compound; case; functional; remark; initial-state ΔEB(Se 3d) w.r.t. perfect crystal (avg. of 2 atoms at r = 3.7 Å from defect center, higher-valued of 2 site types at this r) [eV]; initial-state W 4f BE shift vs. pristine bulk (one atom, 3.8 Å from defect center) [eV]
2H-tungsten diselenide; (Cl(Se) + V(Se)) complex, 2H structure, lattice parameters fixed at measured values, net charge -1; r2SCAN; such values missed their lab check, which had only other elements; -0.27; -0.41